gaseous LaCl2(OSiMe3), name: dichloro(trimethylsiloxo)lanthanum by G0W0@ωB97X-D3(BJ)//ωB97X-D3(BJ) (remark: not checked against measurements) → vertical ionization energy from occupied level 1 (counted from the HOMO, degenerate levels as one) 10.4 eV, vertical ionization energy from occupied level 2 (counted from the HOMO, degenerate levels as one) 11.0 eV, vertical ionization energy from occupied level 3 (counted from the HOMO, degenerate levels as one) 11.3 eV, vertical ionization energy from occupied level 4 (counted from the HOMO, degenerate levels as one) 11.4 eV, vertical ionization energy from occupied level 5 (counted from the HOMO, degenerate levels as one) 11.8 eV, vertical ionization energy from occupied level 6 (counted from the HOMO, degenerate levels as one) 12.3 eV
cubic In₂O₃, Al_In–Zn_In center, charge 0, spin 1/2, on the In site with 6 O at a mean 2.18 Å and the In site with 6 O at a mean 2.19 Å, about C1 symmetry, nucleus: In with 6 O at 2.11 to 2.28 Å, 4.69 Å from the atom with the most spin by HSE06 hybrid DFT (remark: a lower, rearranged state exists; the isotropic part lacks core polarization) → A_iso(¹¹⁵In) -36.2 MHz, axial component of the ¹¹⁵In hyperfine tensor, (A∥ − a_iso)/2 2.34 MHz
hydroxylated (101) face of α-cristobalite SiO₂ with 4.9 OH nm⁻² present as single silanols, gain peak (mostly the Si-O stretch of O bonded to Hf and Si) in the infrared difference spectrum (after less before, reacting groups only, field normal to the surface, 20 cm-1 line width) of the step Hf-O-H* + Hf(NMe2)4 → Hf-O-Hf(NMe2)3* + HNMe2 (earlier: HfCl4 binds at O-H and loses Cl as HCl, then H2O replaces the grafted group's Cl with OH, releasing HCl (three times)), cell area 1.6 nm² by r2SCAN+rVV10 (remark: not checked against measurements; the product may have lower forms) → increase in infrared intensity per cell (equivalent single line of the same height) 24 km/mol
amorphous In-Ga-Zn-O (In:Ga:Zn = 1:3:6), O atom (bonded to 1 Ga and 2 Zn; 2.55 Å from the defect) at an O vacancy with one H 2.3 Å away (charge -1; as H on metal; the missing O was bonded to 1 Ga and 3 Zn; the metals nearest to the vacant site are Ga at 1.5 Å, Zn at 1.7 Å, Zn at 1.7 Å, Zn at 2.6 Å and In at 3.4 Å) by LAK on r2SCAN geometries (remark: such values missed their lab check; a learned potential made the glass; metals trap two of the electrons, and in HSE06 such forms are almost never as stable as charge +1) → C_Q (e²qQ/h) of ¹⁷O 4.77 MHz
conversion of adsorbed 1,3-cyclohexadiene into cyclo[CH₂CHCHCHCHCH]* and H* on Rh(111) precovered with 6.0 Cl/nm², 1.01 nm² cell, chd: 1,3-cyclohexadiene by harmonic transition-state theory on r2SCAN+rVV10//rev-vdW-DF2 (remark: the same calculation in rev-vdW-DF2 missed its lab check on clean surfaces' barriers; the layer rearranges into a higher form than its reference, and a lower one may exist; any barrier to entering the layer is left out; the slab's lower magnetic state isn't used; may be too fast, as any rise to the separated fragments isn't counted) → log10 of the probability of reaction per impinging gas molecule at 300 °C, provided the layer does not block it 0.0
bixbyite Y₂O₃, Ni_Y, charge -2, spin 1/2, on the Y site with 6 O at a mean 2.28 Å, about C1 symmetry, nucleus: O with 1 Ni at 2.01 Å and 3 Y at 2.21 to 2.31 Å, 2.01 Å from the atom with the most spin by r2SCAN on HSE06 geometries (remark: in a test radical the isotropic part was over 25% off the all-electron value) → isotropic hyperfine interaction with the oxygen-17 nucleus -0.05 MHz, A_dip(¹⁷O) (A∥ = A_iso + 2A_dip) -4.11 MHz
gas-phase ion-pair formation e⁻ + Co(CO)(NO)(thf) → Co(NO)(thf)⁻ (as loosely held pieces) + CO⁺ + e⁻, thf: tetrahydrofuran by PBE0-D3(BJ)//ωB97X-D3(BJ) (remark: not checked against measurements) → 0 K thermochemical threshold energy 15.29 eV
GaN, B_Ga–Cd_Ga center, charge 0, spin 1/2, about C1 symmetry, nucleus: Ga with 4 N at 1.93 to 2.00 Å, 4.39 Å from the atom with the most spin by PBEsol on HSE06 geometries (remark: the isotropic part lacks core polarization) → isotropic hf interaction constant a of ⁶⁹Ga 6.87 MHz, dipolar hyperfine coupling T(⁶⁹Ga) (A∥ = A_iso + 2T) 5.29 MHz
GaAs, As_Ga–Hᵢ center, charge 0, spin 1/2, about C3v symmetry, nucleus: As with 3 Ga at 2.45 to 2.46 Å and 1 As at 2.52 Å, with the most spin, mean of 3 alike by HSE06 hybrid DFT (remark: this charge is never the stable one; the isotropic part lacks core polarization; in a test radical the isotropic part was over 25% off the all-electron value) → ⁷⁵As isotropic hyperfine coupling constant a_iso 136 MHz, ⁷⁵As anisotropic hyperfine constant b (A∥ = a + 2b) 64.4 MHz
δ-ZnCl2(100), ligand transfer Cl* + Hacac → acac* + HCl, which hands acac to a top Zn atom (originally bonded to 4 Cl), 1.82 nm² cell by RPBE//r2SCAN+rVV10 (remark: not checked against measurements) → adsorption energy before reaction (negative if bound) 0.23 eV, reaction energy before product desorption, relative to the separated reactants 1.76 eV, ΔE_rxn (separated reactants → separated products, lowest-energy surface configuration found) 1.03 eV
clean c-TaN(100) with a distorted structure, Br atom (bonded to Ta of the surface; one of 2 alike) of reacted Br2 (split into 2 × Br (on Ta)), areal coverage of 0.65 per square nanometer by RPBE ΔSCF on r2SCAN+rVV10 geometries (remark: not checked against measurements; the thin slab distorts; the surface is metastable, as it has a lower form; the slab is probably too thin, so it may be 0.4 eV off; other products may be lower) → Br 3d5/2 XPS BE shift (ref. Br bonded to Br in Br₂ gas, adsorbate-free surface WF added) -5.44 eV
abstraction reaction In(CH₃)₃ + NH₂ → In(CH₂)(CH₃)₂ + NH₃ in the gas phase by ωB97M-V//ωB97X-D3(BJ) (remark: this method missed its lab check on activation energies) → doublet TS enthalpy relative to isolated reactants (T = 298 K) 17.6 kJ mol⁻¹
Cl diffusion along the coincidence interface of Cu(111) with Ta-terminated WC-type TaN(0001), matched at 4:3 surface cells, rotated by 30°, TaN strained by -0.6% and -0.6% by RPBE (remark: the same calculation in r2SCAN missed its lab check; an idealized interface; may depend on the cell's width) → segregation energy from the Cu lattice interior, most stable bulk site as reference (negative = stable segregation) -1.22 eV
α-Al₂O₃ (space group R-3c, rhombohedral), Mo_Al, charge +1, spin 1, about C1 symmetry, nucleus: Al with 6 O at 1.85 to 1.97 Å, 3.29 Å from the atom with the most spin by HSE06 hybrid DFT (remark: the isotropic part lacks core polarization) → isotropic hyperfine parameter a for ²⁷Al 7.63 MHz, b(²⁷Al) = (A∥ − A_iso)/2 0.88 MHz
monoclinic HfO₂, v_Hf–v_O center, oxygen site having 3 hafnium neighbours, mean distance 2.08 Å, excess of spin-up over spin-down worth 1 μB at charge -1 and 0 μB at charge -2 by DD-r2SCAN (remark: one charge is never the lowest (negative U); such values missed their lab check) → photoluminescence linewidth at 0 K for recombination of a conduction-band electron with the defect in charge state -1 0.60 eV
amorphous In-Ga-Zn-O (In:Ga:Zn = 4:1:1), no defects by LAK on r2SCAN geometries (remark: such values missed their lab check; a learned potential made the glass) → ¹⁷O C_Q magnitude averaged over sites and over 7 quenched models 3.05 MHz, average magnitude of the ¹⁷O quadrupole coupling constant C_Q, lowest of 7 melt-quenched structures 2.80 MHz, largest site-averaged ¹⁷O C_Q magnitude among 7 quenched models 3.33 MHz, 1σ spread in mean magnitude of C_Q for ¹⁷O between 7 independently quenched samples 0.17 MHz, mean size of the quadrupole coupling C_Q of ⁶⁷Zn, mean over 7 quenched samples 22.6 MHz, minimum mean magnitude of the ⁶⁷Zn nuclear quadrupole coupling constant C_Q over 7 quenched samples 17.5 MHz
amorphous In-Ga-Zn-O (In:Ga:Zn = 4:2:3), metal atom (of those within 4 Å) whose 1s level changes most at an O vacancy (charge +2) by r2SCAN ΔSCF (remark: not checked against measurements; a learned potential made the glass; some sites include a lasting rearrangement of the glass) → site-to-site variation (1σ) in the In 3d core-level shift across the 11 sites where the atom in question is In 0.22 eV
the reaction ScCp2Cl* → Sc(cyclo[CCHCHCHCH])CpCl* + H* on Al/Sc-terminated Al3Sc(111) precovered with 5.4 C2H5 per nm², 2.03 nm² cell by r2SCAN+rVV10//rev-vdW-DF2 (remark: the same calculation in rev-vdW-DF2 missed its lab check on clean surfaces' barriers; the barrier may be too high, as the path starts above the reactants' lowest state) → Ea from the adsorbed reactant 2.08 eV, apparent activation energy relative to the gas-phase reactant 1.31 eV
monoclinic ZrO₂ (space group P2₁/c, monoclinic), Ca_Zr, charge -1, spin 1/2, about C1 symmetry, nucleus: Zr with 7 O at 2.05 to 2.24 Å, 2.22 Å from the atom with the most spin by PBEsol on HSE06 geometries (remark: this charge is never the stable one; the isotropic part lacks core polarization) → ⁹¹Zr dipolar hyperfine term T (A∥ = a_iso + 2T) 0.33 MHz
Si₂N₂O, O primary knock-on atom (PKA), sinoite, lattice axes ordered c < b < a, site with 2 bonds to Si, 200-atom cell, 0 K, primary knock-on directed roughly 3° off [001], 79° from the nearest bond direction, line passing 0.2 Å from the O atom 4.8 Å ahead, single MD trajectory, recoil energy 17.2 eV by RPBE on r2SCAN geometries (remark: not checked against measurements; may be off, as a trajectory didn't conserve energy well) → trajectory maximum of E_pot − E_pot(perfect crystal) 12.76 eV
bare diamond(100), with symmetric dimers (2×1), O atom (in OH; bonded to H, and to C of the surface) of reacted H2O (split into OH (on C) and H (on C)), areal coverage of 0.99 per square nanometer by PBEsol ΔSCF on r2SCAN+rVV10 geometries (remark: other products may be lower) → EB(O 1s) (adsorbate-free surface E_vac = 0, calibrated to one experimental line) 538.12 eV
atomic Mo on a single SnS₂ sheet (1T polytype, isolated adatom) by transition-state theory on HSE06//r2SCAN+rVV10 with r2SCAN+rVV10's prefactor (remark: the same calculation in r2SCAN+rVV10 missed its lab check on barriers; assumes that the spin changes freely along the path) → hopping rate per path in the easiest direction at 25 °C 3.3e-12 s⁻¹, hopping rate per path in the easiest direction at 100 °C 2.8e-07 s⁻¹, hopping rate per path in the easiest direction at 250 °C 0.12 s⁻¹, hopping rate per path in the easiest direction at 400 °C 150 s⁻¹
amorphous indium gallium zinc oxide (In:Ga:Zn = 1:1:2 in atomic ratio) with interstitial hydrogen, structure 3, 162 atoms per cell, EF = EC, μ = ½E(H₂) by HSE06 hybrid DFT (remark: a learned potential made the glass; the activation energy is too high, to judge by measurements) → formation plus migration energy for long-range diffusion, from the lowest-energy site, charge state +1 0.07 eV
F-covered Si(110) with one adatom bound to each topmost Si, etch step F2(g) → F (on the site's own Si and its neighbour Si) + F (on the site's own Si), with the surface's Si-Si (the named bond) parted (the first reaction of F2 near the Si-Si chain bond of (*Si)(*SiF)SiF2; once the site has reacted with 1 F2), 1.25 nm² surface cell by HSE06-D3(BJ)//r2SCAN+rVV10 (remark: not checked against measurements) → reactant adsorption energy (negative if bound) -0.06 eV, energy of reaction (infinitely separated reactants to product) -6.91 eV
gaseous SnMe3(NiPr2), name: (diisopropylamido)trimethyltin by ωB97M-V//ωB97X-D3(BJ) → ΔE_relax (cation, neutral geometry → cation geometry) -0.47 eV
amorphous In-Ga-Zn-O (In:Ga:Zn = 2:3:1), metal with a share of the trapped electrons at interstitial H (charge -1; with two electrons trapped on metals) by r2SCAN meta-GGA (remark: such values missed their lab check; a learned potential made the glass; some sites may ionize in a larger cell; some sites aren't minima in HSE06; most sites include a lasting rearrangement of the glass; most sites are probably less stable than at charge +1) → average magnitude of C_Q(⁷¹Ga) over 20 such Ga sites 22.8 MHz, minimum magnitude of C_Q(⁷¹Ga) over 20 such Ga sites 10.1 MHz, highest gallium-71 quadrupolar coupling magnitude C_Q across 20 sites where the atom is gallium 38.4 MHz, site-to-site variation (1σ) in the magnitude of the ⁷¹Ga nuclear quadrupole coupling constant C_Q among 20 gallium sites 7.2 MHz
gaseous Hf(NMe2)3(OAc), name: (acetato)tris(dimethylamido)hafnium by ωB97M-V without VV10//ωB97X-D3(BJ) → net dipole moment 0.95 D
the reaction (CH3)3CNH2* → CH3C(CH2)(CH3)NH2* + H* on Ir(111) precovered with 7.8 NH per nm², 1.03 nm² cell by r2SCAN+rVV10//rev-vdW-DF2 (remark: the same calculation in rev-vdW-DF2 missed its lab check on clean surfaces' barriers; the layer has a lower arrangement that the search missed; the barrier may be too high, as the path starts above the reactants' lowest state; the layer rearranges into a higher form than its reference, and a lower one may exist) → Ea from the adsorbed reactant 1.46 eV, apparent activation energy relative to the gas-phase reactant 0.74 eV
H-containing Si vacancy near the interface of Si₂N₂O on (001) Si, at a depth of 3.5 Å in the Si from interface 1 by HSE06 hybrid DFT (remark: one site in one model; a broken-symmetry spin state; not checked against measurements) → binding energy of H relative to a free H atom (positive if bound), charge state +1 before and after binding 3.27 eV, binding energy of H relative to a free H atom (positive if bound), charge state 0 before and after binding 3.27 eV, energy gained on binding a free hydrogen atom when the Fermi level lies at the valence band maximum of silicon 3.27 eV, energy gained on binding a free hydrogen atom when the Fermi level lies at silicon mid-gap 3.27 eV
bare Ta(110), Si atom (in SiH; bonded to H, and to 4 Ta of the surface) of reacted SiH4 (split into SiH (on Ta) and 3 × H (on Ta)), coverage 0.81 per nm² by r2SCAN+rVV10 (remark: other products may be lower) → internuclear distance of the silicon-hydrogen bond 1.49 Å, shortest Si–Ta_surf bond distance 2.53 Å, maximum Si–Ta bond distance to the substrate 3.06 Å, perpendicular height above the outermost heavy atom of the adsorbate-free substrate 1.8 Å
amorphous In-Ga-Zn-O (In:Ga:Zn = 2:1:3), O atom (bonded to 1 In, 1 Ga and 2 Zn; 3.60 Å from the defect) at an O vacancy (charge +2; the missing O was bonded to 1 In, 1 Ga and 2 Zn; nearest metals Zn at 2.1 Å, Zn at 2.3 Å, In at 2.4 Å, Ga at 2.4 Å and Zn at 3.3 Å) by LAK on r2SCAN geometries (remark: such values missed their lab check; a learned potential made the glass; the sign means little, as η is near 1) → C_Q (e²qQ/h) of ¹⁷O -1.67 MHz
ZnF₂(110) surface, reaction Zn* + 2 F* + N2H4(g) → Zn vacancy + ZnF2(N2H4)(g) at a top Zn atom (originally bonded to 5 F), 1.65 nm² surface cell by rev-vdW-DF2//r2SCAN+rVV10 (remark: not checked against measurements) → energy of the overall reaction per atom removed 2.16 eV